Calculated properties

| Crystal | Space group | Case | Theory | Average DOS within approximately ±0.4 eV of the Fermi level [states/eV per atom] |
|---|---|---|---|---|
| orthorhombic TiNiSi | - | - | PBEsol | 0.529 |
| SrMg₃Cu | No. 11 | neutral Cu vacancy (V_{Cu}), 60 atoms/cell | BLYP | 0.546 |
| PdPtGe | No. 129 | - | PBEsol | 0.186 |
| Ga₅As₃Te₃ | No. 25 | neutral Te vacancy (V_{Te}) (3-fold site), 66 atoms/cell | PBEsol | 0.099 |
| Ti₅Se₄ | No. 87 | - | optB88-vdW | 0.796 |
| A15 Ti₃Au | - | Li substituting for Ti (Li_{Ti}), sublattice concentration 1/24 | r²SCAN+rVV10 | 1.035 |
| La2Au4Ga3Sb | P-4m2 | - | r2SCAN | 0.457 |
| La2InGe | Amm2 | neutral In-on-La antisite (next to 3 Ge and 4 In), 28-atom cell | HSE12s | 0.645 |